Cd substituting for Mg (CdMg) (14-fold site) in Ca$_{2}$Mg$_{3}$Y (#123) (on 1 of 12 sublattice sites) was studied in PET-OMAD-S (machine-learned potential), where its substitution energy E$_{sub}$ equals -0.58 eV.

Within hybrid DFT (HSE06), Hf2Al (P63/mmc) is found to have a compression modulus of 118 GPa.

Within DFT (r2SCAN), the (010) surface of Rb2CuTaSe4 (Fddd) (17.3 Å film) is found to have an E$_{vac}$ − E$_{CBM}$ of 2.99 eV.

Within PBEsol+SOC, CuFeCoGe2 (Pmma) is found to have a calculated energy gap of 0.00 eV.

Within hybrid DFT (HSE06), K substituting for Y in YVO4 (I41/amd) (1 in 6) (remark: doubtful: it includes the strain energy of another functional's geometry) is found to have a substitution energy E$_{sub}$ of 12.47 eV.

A neutral O vacancy defect (VO) (site 1 of 4) in KO$_{4}$S (#2) (24-atom cell, μ$_{i}$ = μ$_{i}$(pure element)) was studied in DFT (r2SCAN), where its E$_{f}$ equals -0.58 eV.

Within r2SCAN+rVV10, AsCrS$_{4}$ (#12) is found to have a compression modulus of 33 GPa.

RhPdGa (I4mm) was studied in DFT (r2SCAN), where its DOS within ~0.4 eV of E$_{F}$ equals 0.610 states/eV per atom.

Within DFT (r2SCAN), a neutral O vacancy defect (Va$_{\mathrm{O}}$) (site 2 of 2) in Mg$_{2}$O$_{3}$V (#71) (supercell size: 48 atoms) is found to have a net spin magnetic moment per cell of 0.000 Bohr magnetons and a maximum site-projected spin moment of 2.287 Bohr magnetons.

Within DFT (r2SCAN), Sn substituting for Bi (SnBi) in BiKO$_{2}$ (#15) (on 1 of 8 sublattice sites) is found to have a net spin magnetic moment per cell of 1 Bohr magnetons and a maximum site-projected spin moment of 0.128 Bohr magnetons.

Mg$_{2}$Pd$_{3}$Sn$_{2}$ (#160) was studied in optPBE-vdW, where its calculated energy gap equals 0.00 eV.

a hexagonal InNi$_{3}$(0001) slab (thickness t = 4.2 Å) was studied in hybrid DFT (HSE06), where its net spin moment equals 0.68 Bohr magnetons per atom.

The neutral Hf self-interstitial (Hf$_{\mathrm{i}}$) in C$_{3}$Hf$_{2}$Ta$_{2}$ (#2) (supercell size: 35 atoms) was studied in DFT (r2SCAN), where its DOS within ~0.4 eV of E$_{F}$ equals 0.300 states/eV per atom.

Within MACE-MPA-0 (machine-learned potential), a C$_{3}$O$_{2}$Ti$_{6}$(110) slab (#12) (thickness t = 4.3 Å) is found to have a γ$_{surf}$ of 2.62 J m⁻².

Within DFT (PBEsol), the (100) surface of Rh2Pt (Pnma) (10.8 Å film) is found to have a γ$_{surf}$ of 2.67 J m⁻².

Within optB88-vdW, neutral Pd on the Sn site (PdSn) in GePd$_{5}$Sn (#123) (supercell size: 28 atoms) is found to have a DOS within ~0.4 eV of E$_{F}$ of 0.406 states/eV per atom.

Si substituting for In (SiIn) (site 7 of 7) in As$_{4}$In$_{7}$P$_{2}$Sb (#8) (on 1 of 21 sublattice sites) was studied in DFT (LDA) (remark: doubtful: it includes the strain energy of another functional's geometry), where its substitution energy E$_{sub}$ equals 1.00 eV.

Cd substituting for Zn (CdZn) (site 2 of 5) in Ag$_{3}$CuZn$_{12}$ (#123) (dopant: Cd, 8.33%) was studied in LAK, where its DOS within ~0.4 eV of E$_{F}$ equals 0.241 states/eV per atom.

Br substituting for O (BrO) in rutile tin dioxide (on 1 of 16 sublattice sites) was studied in r2SCAN+D3(BJ)-ATM, where its substitution energy E$_{sub}$ equals 5.28 eV.

Within DFT (PBEsol), a Fe$_{3}$NiPt$_{2}$(100) slab (#12) (thickness t = 12.8 Å) is found to have a γ$_{surf}$ of 1.77 J m⁻².

Neutral interstitial Xe (Xe$_{\mathrm{i}}$) in AuGa$_{4}$Ge$_{3}$Sr$_{2}$ (#115) (supercell size: 40 atoms) was studied in r2SCAN+SOC, where its DOS within ~0.4 eV of E$_{F}$ equals 0.273 states/eV per atom.

a La$_{2}$N$_{4}$W(010) slab (#70) (thickness t = 10.6 Å) was studied in HISS, where its calculated energy gap equals 2.56 eV.

Within r2SCAN+SOC, Al substituting for Cu (AlCu) in orthorhombic lanthanum cuprate (on 1 of 4 sublattice sites) (remark: doubtful: it includes the strain energy of another functional's geometry) is found to have a substitution energy E$_{sub}$ of -5.29 eV.

Within r2SCAN+SOC, As substituting for Bi (AsBi) (site 3 of 3) in Bi$_{3}$SbY$_{4}$ (#13) (on 1 of 12 sublattice sites) (remark: doubtful) is found to have a DOS within ~0.4 eV of E$_{F}$ of 0.138 states/eV per atom.